First-principles data

formula & space group & system & theory & remark & result \\
\hline
CdInGaSe4 & P222 & - & r²SCAN & doubtful & harmonic average of the effective mass of holes over crystal directions 0.347 m_e \\
NiFe & - & (001) slab, about 9 Å thick ({10-10} on the underlying hexagonal axes), with Cu for the outermost Fe & PBEsol & - & average distance from each atom to its closest neighbor 2.447 Å; thickness between the outermost atoms 6.987 Å; substituent–host NN distance in the slab 2.439 Å \\